DFT results

crystal & case & theory & remark & result \\
\hline
bare Mo(110) & reaction HfCp(NMe2)3 → C11H22HfN3* + H* (by C-H scission; HfCp(NMe2)3 = (cyclopentadienyl)tris(dimethylamido)hafnium), 1.12 nm² cell, gas at 10 Pa & transition-state theory on optB88-vdW//r2SCAN+rVV10 & r2SCAN+rVV10 missed its lab check on sticking probabilities; crowded by its periodic images & Arrhenius activation energy referenced to the adsorbed state at 250 °C 0.34 eV; log10 of the rate constant from the adsorbed state in s⁻¹ at 250 °C 9.7; log10 of the reverse rate constant in s⁻¹ at 250 °C 2.7; log10 of the reactive sticking coefficient at 250 °C 0.0 \\
amorphous SiO$_2$ surface with an OH density of 4.1 nm⁻² & reaction O-H* + MoCl5 → O-MoCl4* + HCl at a full inhibitor layer of CF3COOH (bound by CF3COOH + OH* → C2O2F3* + H2O; 3.4 per nm²), less one molecule per cell,, 10 Pa gas pressure, 1.45 nm² cell & transition-state theory on optB88-vdW//r2SCAN+rVV10 & not checked against measurements; one patch of a glass that a learned potential made; the slab has a lower form; with estimated vibrations & Arrhenius activation energy referenced to the adsorbed state at 400 °C 0.95 eV; log10 of the rate constant from the adsorbed state in s⁻¹ at 400 °C 4.7; log10 of the reverse rate constant in s⁻¹ at 400 °C 8.8; log10 of the reactive sticking coefficient at 400 °C -6.2 \\
clean Ru(0001) & reaction PhPO3H2 → C6H6O3P* + H* (by O-H scission; PhPO3H2 = phenylphosphonic acid), 10 Pa gas pressure, 1.01 nm² cell & transition-state theory on optB88-vdW//r2SCAN+rVV10 & r2SCAN+rVV10 missed its lab check on sticking probabilities & Arrhenius activation energy referenced to the adsorbed state at 250 °C 0.15 eV; log10 of the rate constant from the adsorbed state in s⁻¹ at 250 °C 11.2; log10 of the reverse rate constant in s⁻¹ at 250 °C 0.6; log10 of the reactive sticking coefficient at 250 °C 0.0 \\
amorphous Al$_2$O$_3$ surface with an OH density of 7.2 nm⁻² & reaction O-H* + WF6 → O-WF5* + HF, 10 Pa gas pressure, 1.11 nm² cell & transition-state theory on optB88-vdW//r2SCAN+rVV10 & r2SCAN+rVV10 missed its lab check on sticking probabilities; a higher saddle may lie on the way; includes a surface proton's move; one patch of a glass that a learned potential made; other bonds change too; the slab has a lower form & Arrhenius activation energy referenced to the adsorbed state at 250 °C 0.98 eV; log10 of the rate constant from the adsorbed state in s⁻¹ at 250 °C 4.4 \\